[r²SCAN+rVV10] Ta3RuSe8 in Cm, Sb substituting for Se (site 3 of 4), 1 in 16: unit-cell parameter a = 6.765 angstrom, lattice constant b = 26.16 angstrom, c-axis length = 3.459 angstrom, mean dopant–neighbour distance over the 3 closest atoms = 2.840 angstrom, change in cell volume per atom = 1.920 %
[PET-OMat-S (machine-learned potential)] Ni3Cu5 in Cmmm, No. 65: G_Hill = 63.47 GPa, Hill Young's modulus EH = 169.0 GPa, νH = 0.331, speed of sound (longitudinal, polycrystalline) = 5.272 km/s, polycrystalline transverse sound velocity = 2.649 km/s, Debye temperature (elastic) = 393.8 K
[SevenNet-0 (machine-learned potential)] Mo2SSe2Te in P3m1, No. 156, neutral point defect V_Te, supercell size: 24 atoms, reference: pure elements (remark: doubtful: it includes the strain energy of another functional's geometry): ΔEf = 1.40 eV
[HSE06+D3] HfZr2S6 in P-31m, sheet, 3 layers: electron affinity χ = 5.10 eV
[MS-PBEl] Y3AlN in Cmcm, neutral Y vacancy (14-fold site), 30-atom cell: N(E) within ~0.4 eV of EF = 0.673 states/eV per atom
[rVV10] ZrTi3Te8 in R-3m, No. 166, ultrathin sheet, 2-layer slab: cleavage energy = 0.42 J m⁻²
[r2SCAN] Ti2NiAl in P4/mmm, No. 123, neutral point defect H_i, supercell size: 32 atoms, reference: pure elements: ΔEf = -0.37 eV
[PET-OMAD-S+D3(BJ) (machine-learned potential)] AgAu3Al4S2Te6 in P1, No. 1 (remark: doubtful: the cell and its end members may not have kept one structure): mixing enthalpy with respect to P1 Ag2Al2STe3 and P1 Au2Al2STe3 = 19.57 meV atom⁻¹
[MACE-MPA-0 (machine-learned potential)] CaTaNb2O8 in Cm, No. 8: atomic volume = 14.9 Å³ per atom
[HSE06+D3(BJ)] Zr2TiSnS8 in P2/m, No. 10, point defect Te_S (site 2 of 4), 1 in every 16 substituted: computed gap between the highest occupied and lowest unoccupied levels = 0.185 eV
[PBEsol] (010)-oriented CsRbPdS2 surface in Imm2, No. 44, d_slab = 11.0 Å: γ_surf = 0.48 J m⁻²
[revM06] Cd4PbSn3S8 in Pmm2, No. 25 (remark: doubtful: it includes the strain energy of another functional's geometry): mixing enthalpy with respect to Pmm2 Pb5Sn3S8 and Pmm2 Cd5Sn3S8 = -5.440 meV atom⁻¹
[OFR2] InSn2 in I4/mmm, No. 139: computed E_gap = 0.00 eV
[r2SCAN] Lu2C3N6 in R-3c, No. 167, point defect Sc_Lu, 1 in every 8 substituted: computed largest Eg near the Fermi energy = 4.077 eV, computed gap between the highest occupied and lowest unoccupied levels = 4.077 eV
[r2SCAN] (110)-oriented Y2V2O7 surface in C2/m, No. 12, d_slab = 16.0 Å: average nearest-neighbour interatomic distance = 1.852 angstrom, distance between the top and bottom atomic planes of the slab = 15.14 angstrom, shortest interatomic distance d_min = 1.693 angstrom
[r²SCAN+rVV10] (001)-oriented Ni4CuSe8 surface in F-43m, No. 216, d_slab = 9.9 Å: N(E) within ~0.2 eV of EF = 0.494 states/eV per atom
[HSE06] GeCu2O4 in C2/c, No. 15, point defect Sn_Ge, 1 in every 4 substituted: computed largest Eg near the Fermi energy = 3.142 eV, computed gap between the highest occupied and lowest unoccupied levels = 3.142 eV, M_tot per cell = 0.000 μB, largest on-site spin moment = 0.766 μB
[r2SCAN] Fe2Pd6Cu in Fmmm, (100) surface, 5.8 Å film: computed E_gap = 0.00 eV
[HSE06] (110)-oriented Al2PAs surface in I-42d, No. 122, d_slab = 5.9 Å: computed E_gap = 0.99 eV
[PET-OMat-S (machine-learned potential)] CoNiCuAl2 in P3m1, neutral Co interstitial, 30-atom cell, from the pure elements: ΔEf = -1.33 eV
[r²SCAN-L] ScPdGa in P-6m2, No. 187 (remark: doubtful: it includes the strain energy of another functional's geometry): ΔHf = -0.78 eV per atom
[PBEsol] Si2CGe in Fmm2, (100) surface, 12.2 Å film: γ_surf = 1.07 J m⁻²
[PBEsol] SnGe4SiN8 in I-4, neutral Ge vacancy, 28-atom cell, from the pure elements: ΔEf = 8.03 eV
[optB86b-vdW] Ta8Ag in I4/mmm, No. 139: N(E) within ~0.2 eV of EF = 0.894 states/eV per atom
[HSE06] (110)-oriented GaNbO4 surface in I41md, No. 109, d_slab = 4.6 Å: computed E_gap = 5.08 eV
[PBEsol] Cs2TaBr3ClI2 in Fmm2, No. 42: polycrystalline transverse sound velocity = 1.122 km/s, Debye temperature (elastic) = 112.7 K
[HSE06] Ti2TaCo3 in P4/mmm, No. 123: N(E) within ~0.4 eV of EF = 0.641 states/eV per atom
[MACE-MPA-0 (machine-learned potential)] Ti6FeGe2 in P-62m, No. 189, neutral point defect Fe_Ge, supercell size: 27 atoms, reference: pure elements (remark: doubtful: it relaxed to a cell whose proportions differ from the given one's by over 8%): ΔEf = 2.08 eV
[HSE06+D3(BJ)] Hf2TaS4Se2 in C2/m, No. 12, ultrathin sheet, 3-layer slab: work function Φ = 5.17 eV
[OFR2] Ni6Zn2C in Fm-3m, No. 225: N(E) within ~0.4 eV of EF = 0.501 states/eV per atom
[r2SCAN] RuAl2 in Fddd, Sr substituting for Ru, 1 in 8 (remark: doubtful): M_tot per cell = 0.224 μB, largest on-site spin moment = 0.022 μB
[PBEsol] CsF2, (001) surface slab, approximately 11 Å thick, with Cl on the outermost F sites (remark: doubtful: the average over energy may be far from the value at the Fermi level itself, and can even change the other way): N(E) within ~0.2 eV of EF = 1.697 states/eV per atom